Computed values

| formula | case | method | remark | segregation energy from a substitutional site in bulk RuAl (negative if bound) [eV] |
|---|---|---|---|---|
| Mn at a Ru site of the [11̄0] Σ9 (221) symmetric tilt grain boundary in RuAl with the CsCl structure | solute on the most highly compressed Ru site, 0.80 nm² of boundary per solute atom | r2SCAN meta-GGA | not checked against measurements | 0.15 |